Calculated properties

Task: estimate the ωB97M-V/SMD//B3LYP-D4 with no outer waters result for [WO3(C3H4O3)]2− in water (distorted trigonal bipyramidal, singlet, ligand bound by 1 alcohol O and 1 carboxyl O; ligand, in any protonation state: L-lactate).
Answer: Wiberg bond order from W to the ligand's alcohol O 0.66, Wiberg bond index (WBI) for W–O(carboxyl) 0.27, minimum Wiberg index of the W=O bonds 1.41 and WBI_max(W=O) 1.44